DFT results

rhombohedral AsIn7P2Sb4 in #160 by DFT (PBEsol) -> bulk elastic modulus 49 GPa
Ti2Ag2NiCuZn2 in P-4m2 by DFT (PBEsol) -> bulk elastic modulus 143 GPa
monoclinic Hg3S3SeTe2Zn3 in #8 by Stillinger-Weber (force field) -> bulk elastic modulus 69 GPa
tetragonal GeRhZr4 in #97 by DFT (PBEsol) -> bulk elastic modulus 135 GPa
trigonal CoMn2Pt9 in #164 by DFT (PBEsol) (remark: not the ground state) -> bulk elastic modulus 254 GPa
Sc2Se3 in R-3m by rev-vdW-DF2 -> bulk elastic modulus 35 GPa
cubic Ni3RhSi8 in #221 by PET-OMAD-S (machine-learned potential) -> bulk elastic modulus 156 GPa
cubic AuBaBiSr in #216 by DFT (PBEsol) -> bulk elastic modulus 38 GPa
tetragonal GeIn4S2Sn in #82 by DFT (PBEsol) -> bulk elastic modulus 46 GPa
rhombohedral AsCo4P3S3Se in #146 by DFT (PBEsol) -> bulk elastic modulus 167 GPa
LaPtAsO6 in P312 by DFT-LDA -> bulk elastic modulus 172 GPa
rhombohedral CPtV2 in #160 by DFT (PBEsol) -> bulk elastic modulus 264 GPa
cubic InIrLiNb in #216 by DFT (PBEsol) -> bulk elastic modulus 170 GPa
AuInTe2 in R3m by DFT (PBEsol) -> bulk elastic modulus 49 GPa
V2CrCo6Al3 in Immm by DFT (PBEsol) -> bulk elastic modulus 215 GPa
trigonal As2HfNi2 in #164 by PET-OMat-S (machine-learned potential) -> bulk elastic modulus 138 GPa
tetragonal Ni6SnTa in #123 by DFT (PBEsol) -> bulk elastic modulus 212 GPa
tetragonal AlCuHg2Te4 in #121 by DFT-LDA -> bulk elastic modulus 61 GPa
trigonal Ba2O2SeTeZn2 in #156 by PET-OMat-S (machine-learned potential) -> bulk elastic modulus 44 GPa
tetragonal C2La2Ni in #139 by HSE06 hybrid DFT -> bulk elastic modulus 97 GPa
tetragonal AlCo2Ga5Ti4 in #107 by DFT (PBEsol) -> bulk elastic modulus 143 GPa
tetragonal AuZnZr2 in #123 by DFT (PBEsol) -> bulk elastic modulus 124 GPa
tetragonal AsP2RbZn4 in #123 by PET-OMat-S (machine-learned potential) -> bulk elastic modulus 37 GPa
monoclinic Ag2AlAu2 in #12 by EAM (force field) -> bulk elastic modulus 127 GPa
hexagonal CGeTa2 in #194 by MACE-MPA-0 (machine-learned potential) -> bulk elastic modulus 229 GPa
rhombohedral Mn5Si in #155 by DFT (PBEsol) -> bulk elastic modulus 273 GPa
Ca2CuO2I in R-3m by DFT (PBEsol) -> bulk elastic modulus 59 GPa
monoclinic Al2As6BGaIn2 in #8 by DFT (PBEsol) -> bulk elastic modulus 70 GPa
CaAgIn5 in P4/mmm by DFT (PBEsol) -> bulk elastic modulus 50 GPa
hexagonal NbSe6Sn3Ta2 in #189 by HSE06 hybrid DFT -> bulk elastic modulus 67 GPa
triclinic Hf3S3Se2Te in #1 by rVV10 -> bulk elastic modulus 34 GPa
rhombohedral Cd4S2Te3Zn in #160 by PET-MAD-S 1.6 (machine-learned potential) -> bulk elastic modulus 46 GPa